Calculations on Sc5Rh2Ga5 (Immm) with r2SCAN yield a shear elastic modulus of 59.6 GPa, a modulus of elasticity in tension of 151 GPa, a Poisson ratio (ν) of 0.26, a volumetric mass density of 6.00 g/cm³, a B of 106 GPa and a universal anisotropy index A^U of 0.21.